Simulation summary

The (0 0 1) face of orthorhombic intermetallic NbNi3 (Pmmn) (film thickness 9.0 Å) was studied in HSE06, where its DOS near E_F (about ±0.2 eV) equals 0.413 states/eV per atom.